| compound | space group | method | remark | energy of mixing from Y2SiTe and Y2SiS in the P4/mmm structure [meV/atom] |
|---|---|---|---|---|
| Y6Si3Te2S | C2/m | rSCAN | doubtful: it includes the strain energy of another functional's geometry | 5.196 |